Computed values

| compound | space group | case | method | remark | formation energy relative to that of interstitial N next to a vacancy of Al, vacancy on the 2a Al site [eV] |
|---|---|---|---|---|---|
| Os2Al3 | I4/mmm, tetragonal | N at a vacancy of Os near Os on Al's site, replacing one 2a Al atom | DFT (PBEsol) | not checked against measurements; it's magnetic in only some functionals | -0.95 |